zinc blende GaP, phosphorus-site vacancy (V(P)), charge +2, spin 1/2, about C3v symmetry, nucleus: Ga with 4 P at 2.35 to 2.39 Å, 3.66 Å from the atom with the most spin, mean of 3 alike by HSE06 (remark: this charge is never the stable one) → N↑ − N↓ in the atom's Voronoi cell 0.005 electrons, spin-up minus spin-down s occupation in the atom's PAW sphere 0.001 electrons, p-projected spin magnetization within the atom's PAW sphere 0.003 electrons, N_d↑ − N_d↓ in the atom's PAW sphere 0.002 electrons
amorphous Si3N4 with 4.3 NH2 and 4.3 NH per nm², reaction [CHO2]* + MoO2Cl2 → Cl* + [CHO2]MoO2Cl at a full inhibitor layer of HCOOH (bound by HCOOH + NH2* → CHO2* + NH3; 4.3 per nm²), less one molecule per cell,, 1.16 nm² cell, gas at 10 Pa by transition-state theory on ωB97M-V//r²SCAN+rVV10 (remark: not checked against measurements; an unconfirmed saddle; its edge-sharing tetrahedra may be unusually reactive; one patch of a glass that a learned potential made; the separated products may be too high; the slab has a lower form; with estimated vibrations) → log10(r_net / s⁻¹) per site at 250 °C, competing reactions neglected -5.6, log10(r_net / s⁻¹) per site at 400 °C, competing reactions neglected -4.3, log10(r_net / s⁻¹) per site at 550 °C, competing reactions neglected -3.4
OH-terminated α-cristobalite SiO2(101), 4.9 single SiOH/nm², reaction O-AlMeCl* + H2O + H2O → O-AlCl(OH)* + CH4 + H2O (co-reactant's ligand exchange; following O-H* + AlMe2Cl → O-AlMeCl* + CH4; the grafted Al is bonded to one O and one OH of the surface), 1.63 nm² supercell by r²SCAN+rVV10 → ΔZPE‡ (transition state minus adsorbed state) -0.09 eV, change in the transition-state energy on including ZPE, versus separated reactants 0.11 eV, zero-point correction to the co-adsorption energy of both molecules before reaction 0.21 eV, ΔE_ZPE of the overall reaction, from separated reactants to separated products 0.05 eV
gaseous AlMe(OSiH3), name: methyl(siloxo)aluminium by PBE0-D3(BJ)//ωB97X-D3(BJ) (remark: not checked against measurements) → vertical IP 7.54 eV, ionization energy (adiabatic) 6.63 eV, vertical electron affinity 0.85 eV, EA_adiab 1.15 eV, anion vertical electron detachment energy (VEDE) 1.52 eV
the reaction CF2C(O)O* → CFC(O)O* + F* on Rh(211) by rev-vdW-DF2 → C–F distance in the transition state, breaking bond 2.05 Å, abs(ν_imag) at the TS, rigid slab 206 cm⁻¹, net QTAIM charge on the adsorbate in the transition state -1.08 e, zero-point vibrational energy correction to the forward reaction barrier -0.05 eV
3C-SiC (F-43m), lead incorporated on the silicon sublattice (Pb(Si)), neutral charge state by PBEsol (partly with r²SCAN force constants) + T-matrix and Boltzmann transport (remark: the same calculation in r2SCAN missed its lab check; rough, as it's largely extrapolated to long waves; from a small supercell, whose images affect the defect strongly) → lattice thermal conductivity at room temperature for a defect concentration of 1 × 10²¹ cm⁻³ 43.0 W m⁻¹ K⁻¹
TaC (Fm-3m), randomly placed N atoms on C sites, 2.9 per 100 lattice sites, or 6% of the C sites by PBEsol → smallest nearest-neighbour separation between nitrogen atoms 3.11 Å, shortest N–C distance 3.11 Å, shortest N–Ta distance 2.21 Å, smallest nearest-neighbour separation between carbon atoms 3.11 Å, shortest C–Ta distance 2.15 Å, smallest nearest-neighbour separation between tantalum atoms 3.05 Å
N on O's site in amorphous In-Ga oxide (In:Ga = 1:5), at an O site originally bonded to Ga at 1.84 Å, Ga at 1.90 Å, Ga at 1.98 Å by HSE06 (remark: a learned potential made the glass; not checked against measurements, and a related check on crystals missed; one site in one model; includes a lasting rearrangement of the glass) → energy change on filling the oxygen vacancy from ½N2 (charge 0 before and -1 after, Fermi level at the conduction band edge, negative if favourable) -0.43 eV, energy change on filling the oxygen vacancy from ½N2 (charge +2 before and -1 after, Fermi level at the conduction band edge, negative if favourable) -0.78 eV
oxygen vacancy near the interface of silicon (001) with Si4O5N2, 4.7 Å deep in amorphous Si4O5N2 measured from interface 1, site bonded to 2 Si atoms, Fermi level at the VBM of Si, O2 molecules as reservoir by HISS (remark: one site in one model; the defect moves or rebonds away from this site; probably a metastable form; not checked against measurements) → formation energy of the +1 charge state 6.60 eV
TiC (Fm-3m), interstitial nickel atom (Ni(i)) by r2SCAN (remark: not checked against measurements) → dissolution energy of Ni, referenced to bulk Ni 4.93 eV
MoZrSi (Pnma), at the r2SCAN equilibrium geometry, lattice constants ordered b < a < c by LAK + Boltzmann transport with a constant mean free path (remark: not checked against measurements) → transverse orbital magnetoresistance Δρ/ρ at Bλ = 100 T nm (averaged over three axes) 3.2 %, transverse orbital magnetoresistance Δρ/ρ at Bλ = 1000 T nm (averaged over three axes) 83 %, orbital Δρ_∥/ρ_0 averaged over three axes at Bℓ = 100 T·nm 1.3 %, orbital Δρ_∥/ρ_0 averaged over three axes at Bℓ = 1000 T·nm 26 %
Si (Fd-3m), Ni substituting for Si at the 30° Shockley partial, Burgers vector 1/6⟨112⟩, line along ⟨110⟩, glide plane (111), core structure: glide set, with its core atoms paired along the line, one defect per 15.4 Å of line by dielectric-dependent r²SCAN hybrid on r²SCAN geometries (remark: the same calculation in r2SCAN missed its lab check) → E_b to the dislocation (E_b > 0 attractive), E_F at midgap, q_core = 0, q_bulk = -1 1.04 eV